Simulation summary

When Co₂NiCu (space group C2/m) is calculated with PET-OMat-S (machine-learned potential), the energy relative to the composition-weighted average of Ni₃Cu and Co₃Cu in their R3̄m forms is 22.26 meV/atom.